Calculated properties

DFT (r2SCAN) gives HgIr(PO4)2 (C2/m) a magnetization of 0.075 T and a spin polarization at the Fermi level of -99 %.
DFT (r2SCAN) predicts that V₄Rh₅In (P4/mmm) has a net magnetic moment μ of 0.00 μB per atom.
DFT (r2SCAN) predicts that CoIr₃ (P4/mmm) has a magnetization of 0.44 T and a spin polarization at the Fermi level of -26 %.
r2SCAN+rVV10 gives C₁₈H₁₆N₂O₂ (Pnc2) an average Bader volume of C of 9.1 Å^3, an average Bader volume of H of 6.5 Å^3, an average Bader volume of O of 18.5 Å^3 and an average Bader volume of N of 11.5 Å^3.